DFT results

1. ZrO2 (polar orthorhombic, Pca2_1) with La on 6.25% of cation sites and O-site vacancies of which 1.56% of O sites are compensating and 1.56% uncompensated, stress-free, one Zr30La2O62 SQS, monodomain, 1 = long axis, 3 = polarization direction with fluorite as the nonpolar reference: GGA-PBEsol (remark: not checked against measurements; the gap is narrow, which makes responses unsure) C11 332 GPa, C22 340 GPa, C33 333 GPa, C23 116 GPa, C13 107 GPa, C12 134 GPa
2. SiH3N(C(CH3)(NCH3))(CH3)_ad → SiH2N(C(CH3)(NCH3))(CH3)_ad + H_ad on NiSi2(111) (Si termination): rev-vdW-DF2 (remark: this method missed its lab check; it probably has a faster way to split) forward barrier Ea,fwd, referenced to the adsorbed reactant 0.17 eV, transition-state energy relative to the gas-phase reactant -0.92 eV
3. amorphous In-Ga mixed oxide with a molar In-to-Ga ratio of 1:2, Ga atom (neighbours O at 1.85, 1.87 and 1.89 Å; nearest metal In at 2.91 Å; 1.8 Å from the defect) with the most spin in its sphere at an O vacancy (charge +1; the missing O was bonded to 1 In and 2 Ga; nearest metals Ga at 1.8 Å, Ga at 2.0 Å, In at 2.3 Å, In at 3.3 Å and Ga at 3.5 Å): LAK on r2SCAN geometries (remark: a learned potential made the glass; it may ionize in a larger cell; this form is never the stable one in HSE06) s contribution to the local spin moment in the PAW sphere 0.131 electrons, p contribution to the atom's net spin in its projector augmented-wave (PAW) sphere 0.096 electrons, net spin of d character in the atom's projector augmented-wave sphere -0.001 electrons
4. clean Al(111), Ru atom (in C8H10O2Ru; bonded to 6 C, and to 3 Al of the surface) of the adsorbed product of the step Ru(dmbd)(CO)3 → Ru(dmbd)(CO)2* + CO* (dmbd = 2,3-dimethylbutadiene), θ = 0.91 nm⁻²: PBEsol ΔSCF on r2SCAN+rVV10 geometries (remark: not checked against measurements; the product may have lower forms; less sure for a transition metal in a compound) core-level Ru 3d5/2 binding-energy shift (relative to Ru bonded to 7 C in gaseous Ru(dmbd)(CO)3, after adding the adsorbate-free surface's work function) -2.18 eV
5. O-covered NiAl(110) (CsCl structure type), 7.5 O atoms nm⁻², random deposition followed by annealing, averaged over 2 configurations, surface cell area 93 Å²: PBEsol + Boltzmann transport (remark: the same calculation in r2SCAN missed its lab check on pure metals) drift-momentum loss fraction 1 − p on electron scattering (specular = 0) 0.879, direction-averaged (ρ − ρ_bulk)·d per surface of a thick film 12.10 μΩ cm nm, Δρ·d per surface, thick-film limit, I ∥ [001] 8.41 μΩ cm nm, Δρ·d per surface, thick-film limit, I ∥ [1-10] 15.82 μΩ cm nm
6. bare NiO(100), etch step *Ni + *OH + HCl(g) → *Ni-Cl + H2O(g) (HCl turning OH into H2O; once the site has reacted with 1 HCl), 1.38 nm² cell: HSE06-D3(BJ)//r2SCAN+rVV10 (remark: not checked against measurements; no Hubbard U) binding energy of the reactant on the surface before reaction (negative if bound) -0.59 eV, reaction energy from the separated reactants to the separated products -0.03 eV, energy of the adsorbed products relative to the separated reactants, before desorption 0.06 eV, product desorption energy -0.09 eV
7. CH3CHCHC(CH3)O adsorbed on Mo(110): rev-vdW-DF2 ZPE change on adsorption -0.08 eV, sum of net atomic Bader charges over the adsorbate -1.48 e, adsorption-induced work function change at a coverage of one adsorbate per 1.12 nm² -0.70 eV, maximum harmonic vibrational wavenumber of the adsorbate 3023 1/cm
8. an isolated pair of neutral Ca and Cd atoms, lowest electronic state found, head-on collision, by centre-of-mass energy: scalar-relativistic CCSD(T) (remark: not checked against measurements) r_min at 1 eV 2.623 angstrom, r_min at 3 eV 2.239 angstrom, r_min at 10 eV 1.780 angstrom, r_min at 30 eV 1.420 angstrom, r_min at 100 eV 1.087 angstrom, r_min at 300 eV 0.827 angstrom
9. ligand redistribution InF3(g) + AlCl3(g) → InClF2(g) + AlCl2F(g): collision theory for hard spheres 5 Å across (remark: not checked against measurements; no saddle was found, and the real rate may be far lower; the pair may be trapped as a complex) log10 of an upper limit on the rate constant (cm³ molecule⁻¹ s⁻¹) at 100 °C in the high-pressure limit -9.6, log10 of an upper limit on the rate constant (cm³ molecule⁻¹ s⁻¹) at 200 °C in the high-pressure limit -9.5, log10 of an upper limit on the rate constant (cm³ molecule⁻¹ s⁻¹) at 300 °C in the high-pressure limit -9.5, log10 of an upper limit on the rate constant (cm³ molecule⁻¹ s⁻¹) at 400 °C in the high-pressure limit -9.5
10. surface reaction Ti(NH3)I2_ads → Ti(NH3)I_ads + I_ads on TiN(100), N/Ti termination: optB88-vdW//rev-vdW-DF2 (remark: the same calculation in rev-vdW-DF2 missed its lab check; the top lies below the separated reactants or products) forward barrier Ea,fwd, referenced to the adsorbed reactant 0.60 eV
11. gas-phase dissociation SeCl(SMe) → SeCl + SMe: B2GP-PLYP-D3(BJ)//ωB97X-D3(BJ) (remark: not checked against measurements) bond dissociation energy (BDE) at 0 K 2.40 eV
12. the gas-phase dissociation Al(NEt2)3 → Al(NEt2)2 + NEt2: PBE0-D3(BJ)//ωB97X-D3(BJ) (remark: not checked against measurements) bond dissociation energy (BDE) at 0 K 3.74 eV
13. gas-phase reaction Hf(CH3O)3Cp + B(OH)(OSiH3)2 → Hf(OB(OSiH3)2)(CH3O)3 + CpH, second reactant: a molecular model of boron's hydroxyl; surface modeled: silica: transition-state theory with Eckart tunneling on ωB97M-V//ωB97X-D3(BJ) (remark: not checked against measurements; another of the model's groups binds in the highest saddle, which may lie too low; part of the path wasn't followed, so the barrier may be higher) log₁₀[k∞(100 °C)/(cm³ molec⁻¹ s⁻¹)] -23.2, log₁₀[k∞(200 °C)/(cm³ molec⁻¹ s⁻¹)] -22.0, log₁₀[k∞(300 °C)/(cm³ molec⁻¹ s⁻¹)] -21.1, log₁₀[k∞(400 °C)/(cm³ molec⁻¹ s⁻¹)] -20.4
14. amorphous InGaZnO4 (cooled at 270 K/ps), O atom (neighbours Ga at 1.84 Å (which has 4 O), Zn at 1.94 Å (4 O), In at 2.06 Å (5 O); 2.64 Å from the defect) at an O vacancy holding one H (charge +1; as H on metal; the missing O was bonded to 1 In and 3 Zn; nearest metals Zn at 1.9 Å, Zn at 1.9 Å, Zn at 2.3 Å, In at 2.4 Å and Ga at 3.6 Å): LAK on r2SCAN geometries (remark: such values missed their lab check; a learned potential made the glass) NQCC C_Q for ¹⁷O 6.14 MHz, η (EFG) 0.43
15. non-crystalline HfO2 with 6.7 surface OH groups per square nanometer, methanethiol adsorbed, simulation cell cross-section 1.19 nm²: rev-vdW-DF2//r2SCAN+rVV10 (remark: not checked against measurements; one patch of a glass that a learned potential made) energy of molecular adsorption, with negative values meaning bound -0.75 eV
16. Pca2_1 Hf0.5Zr0.5O2 (101) slab in vacuum (12 cation layers), polarized along c, alternating planes of hafnium and zirconium, F⁻ attached to the positive face and fluorine substituted for oxygen on the negative face, 1 of each per 37 Å²: r2SCAN+rVV10 (remark: not checked against measurements) mean Bader charge of the cations in cation layer 7 from the face the polarization points toward 2.67 e, mean Bader charge of the cations in cation layer 8 from the face the polarization points toward 2.67 e, mean Bader charge of the cations in cation layer 9 from the face the polarization points toward 2.67 e, mean Bader charge of the cations in cation layer 10 from the face the polarization points toward 2.67 e, mean Bader charge of the cations in cation layer 11 from the face the polarization points toward 2.67 e, mean Bader charge of the cations in cation layer 12 from the face the polarization points toward 2.63 e